Simulation summary

According to SevenNet-0 (machine-learned potential), W2TiSb in P4_2/mmc has an elastic modulus C44 of 32.37 GPa, a Hill-averaged Poisson ratio of 0.382, an isotropic aggregate VP of 4.740 km s⁻¹, a transverse sound velocity vt of the polycrystalline aggregate of 2.075 km s⁻¹ and a θD from elastic constants of 270.7 K.